First-principles data

compound & case & method & remark & transition level above valence band of amorphous InGaZnO4 (+3/+1) [eV] \\
\hline
defect complex of an oxygen vacancy and an added hydrogen atom near the a-SiO$_{2}$/a-InGaZnO$_{4}$ heterointerface & distance from interface 1 into the amorphous SiO$_{2}$: 0.3 Å & r2SCAN & one site in one model; the passivant doesn't stay bonded at the defect; its depth differs with its charge; the same calculation in HSE06 missed its lab check & 1.12 \\